Computed values

According to rev-vdW-DF2, the dissociation of adsorbed IrCl2 into adsorbed IrCl and Cl on Ir(111) has an Ir-Cl bond length in the transition state (breaking bond) of 3.67 Å, a ν‡ (magnitude of the imaginary frequency, fixed slab) of 36 cm^-1, a total net Bader charge of the adsorbed species in the TS geometry of -0.45 e and a zero-point energy contribution to the forward activation barrier of -0.01 eV.